Computed values

| formula | symmetry | case | theory | remark | result |
|---|---|---|---|---|---|
| clean Ru(0001) | - | reaction Ta(NMe2)5 → Ta(NMe2)4* + NMe2* (dissociative adsorption), 1.01 nm² cell | r2SCAN+rVV10 | crowded by its periodic images | Bader partial charge of the reacting ruthenium atom at the transition state -0.01 e; Bader partial charge of the reacting tantalum atom at the transition state 2.25 e; Bader partial charge of the reacting nitrogen atom at the transition state -1.11 e |
| ordinary Si-Si bond close to the interface of SiO2 with Si0.75Ge0.25(001) coherently strained to Si | - | 1.6 Å into the Si0.75Ge0.25 from interface 1, total charge 0, reaction: Si-Si + H2 → Si-H + H-Si | r2SCAN + transition-state theory with a kT/h prefactor | one path at one site in one model; not checked against measurements | base-10 logarithm of the reverse rate constant (s⁻¹) including zero-point energy at 125 °C -5.6; base-10 logarithm of the reverse rate constant (s⁻¹) including zero-point energy at 400 °C 2.2 |
| bixbyite In2O3 | Ia-3, No. 206 | chromium atom occupying an indium lattice site, charge 0, spin 3/2, on the In site with 6 O at a mean 2.18 Å, about S6 symmetry, nucleus: Cr with 6 O at 2.05 Å, part of the defect and with the most spin | HSE06 | - | spin-up minus spin-down electron count in the atom's Voronoi cell 2.918 electrons; s-projected spin magnetization within the atom's PAW sphere 0.026 electrons; p contribution to the site's PAW-sphere spin magnetisation 0.026 electrons; d-orbital spin population in the atom's PAW sphere 2.866 electrons |
| CH3CH(CH3)NCCHNC(C)CH3 adsorbed on Al/Co-terminated CoAl(110) | - | - | r2SCAN+rVV10//rev-vdW-DF2 | the same calculation in rev-vdW-DF2 missed its lab check; the slab's lower magnetic state isn't used | E_f [CH4(g)/NH3(g)/H2(g) reference] 8.07 eV |
| B4C | Cm, No. 8 | antimony atom occupying a carbon lattice site, on the 2a site with 6 B neighbours at a mean 1.74 Å | r2SCAN with HSE06 band edges | this method missed its lab check | upper limit of the stable charge-state range 1 e; q_min (lowest stable charge state) -1 e |
| CH3NH* → CH2NH* + H* on Ru/Si-terminated RuSi(110) with the CsCl structure | - | - | rev-vdW-DF2 | this method missed its lab check | E_TS − E_IS, with the adsorbed reactant as initial state 0.89 eV |
| O vacancy binding two H atoms in amorphous In-Ga-Zn-O (In:Ga:Zn = 4:2:3) | - | - | HISS | a learned potential made the glass; not checked against measurements; in r2SCAN it would probably ionise first at some sites; a larger cell would probably lower r2SCAN's barrier at some sites | SD across sites of the lowest single-hop E_a (2 M–H → M–H + OH, charge state 0) 0.47 eV |
| BN adsorbed on Co/Si-terminated CoSi(100) | - | - | rev-vdW-DF2 | - | shortest B-Co distance (adsorbate B, surface Co) 1.93 Å; shortest B-Si distance (adsorbate B, surface Si) 2.17 Å; shortest N-Si distance (adsorbate N, surface Si) 1.80 Å; shortest N-Co distance (adsorbate N, surface Co) 2.07 Å; B–N bond distance in the adsorbate 1.38 Å |
| reaction 1/2 [RhCl(CO)2]2(g) + 4 SiH2Cl2(g) → RhSi(s) + 3 SiHCl3(g) + 2 CO(g) + 5/2 H2(g) | - | - | rev-vdW-DF2 | this method missed its lab check, putting depositions too far uphill | reaction energy (electronic) -1.10 eV; reaction free energy at 200 °C with each gas at 1 bar -2.88 eV; reaction free energy at 300 °C with each gas at 1 bar -3.21 eV; reaction free energy at 400 °C with each gas at 1 bar -3.54 eV |
| CHNH2* fragmentation step giving NH2* + CH* on an Al3Sc(111) slab with an Al/Sc mixed termination | - | - | optB88-vdW//rev-vdW-DF2 | not checked against measurements | surface reaction energy ΔE, each adsorbate in its own cell -0.52 eV |
| aq. HO2⁻ oxidation of Si(SiH3)2(OH)-SiH3 (Si-Si bond, Si cluster model) | - | 1 further explicit water, etchant at 1 mol/L, multistep oxidation | DLPNO-CCSD(T)/CBS//B3LYP-D4 plus ωB97M-V/SMD solvation | this method missed its lab check; with so few waters the separated reactants lie too high, so the etchant seems too reactive | free energy of activation ΔG_act (25 °C, max. rise from reactants or any prior minimum) 31.0 kJ mol⁻¹; log10 k (Eyring, per bond, k in s⁻¹, 25 °C, 1 M etchant) 7.4 |
| amorphous InGaZnO4 (cooled at 270 K/ps) | - | Zn atom (bonded to 4 O; 3.35 Å from the defect) at interstitial H (charge -1; as H on metal; nearest metals Zn at 1.6 Å, Ga at 2.4 Å, Ga at 2.6 Å, Zn at 3.3 Å and Zn at 3.4 Å) | r2SCAN | not checked against measurements; a learned potential made the glass; usually not the lowest form at this charge; includes a lasting rearrangement of the glass; without the cell's charged background, about 0.2 eV higher per unit of positive charge; with the core hole its sign may differ | ΔE_B(Zn 1s, initial state) with respect to the pristine-film Zn average 0.19 eV; Zn 1s binding energy shift in the initial-state approximation, relative to the same atom without the defect 0.17 eV |